DFT results

formula; space group; case; theory; remark; nitrogen-14 hyperfine interaction tensor eigenvalue closest to zero [MHz]; ¹⁴N A-tensor eigenvalue of intermediate magnitude [MHz]; largest-magnitude principal component of the nitrogen-14 hyperfine interaction [MHz]; core polarisation term of the ¹⁴N isotropic HFCC [MHz]
wurtzite AlN; P63mc; Be on Al's site next to Ti on Al's site, charge -1, spin 1/2, about Cs symmetry, nucleus: N with 3 Al at 1.87 Å and 1 Ti at 2.14 Å, 2.14 Å from the atom with the most spin; HSE06 hybrid DFT; -; -0.97; -4.08; -4.28; -0.22
c-BN; -; vacancy–hydrogen defect pair (V(B)–H(i)), charge -1, spin 1/2, about Cs symmetry, nucleus: N with 4 B at 1.56 to 1.58 Å, 2.43 Å from the atom with the most spin; HSE06 hybrid DFT; -; 4.69; 4.78; 12.5; -2.38
α-GaN; -; arsenic–boron defect pair (As(N)–B(Ga)), charge +1, spin 1/2, about Cs symmetry, nucleus: N with 1 B at 1.57 Å and 3 Ga at 2.01 to 2.06 Å, 2.87 Å from the atom with the most spin, mean of 3 alike; HSE06 hybrid DFT; -; 7.00; 7.14; 20.9; -4.61
A-La2O3; -; nitrogen–vacancy defect pair (N(O)–V(O)), charge 0, spin 1/2, on the O site with 6 La at a mean 2.73 Å and the O site with 4 La at a mean 2.39 Å, about Cs symmetry, nucleus: N with 4 La at 2.33 to 2.41 Å, part of the defect, 4.62 Å from the atom with the most spin; HSE06 hybrid DFT; -; 0.48; 0.59; 1.51; -0.10
α-quartz SiO2; -; nitrogen–lithium defect pair (N(O)–Li(i)), charge +1, spin 1/2, about C1 symmetry, nucleus: N with 2 Si at 1.72 to 1.73 Å and 1 Li at 2.00 Å, part of the defect and with the most spin; HSE06 hybrid DFT; -; -14.4; -15.1; 105; -38.8
β-Si3N4; P63/m; Si on N's site next to Ti on Si's site, charge +2, spin 3/2, on the N site with 3 Si at a mean 1.74 Å, about Cs symmetry, nucleus: N with 3 Si at 1.74 to 1.76 Å and 1 Ti at 2.75 Å, 2.75 Å from the atom with the most spin, mean of 2 alike; HSE06 hybrid DFT; the ground state is unsure; 4.33; 4.62; 6.37; -0.34
sinoite (Si2N2O); -; aluminum–aluminum defect pair (Al(Si)–Al(Si)), charge +1, spin 3/2, about C1 symmetry, nucleus: N with 2 Si at 1.77 Å and 1 Al at 1.90 Å, 2.88 Å from the atom with the most spin; HSE06 hybrid DFT; -; -3.98; -4.09; 32.6; -12.0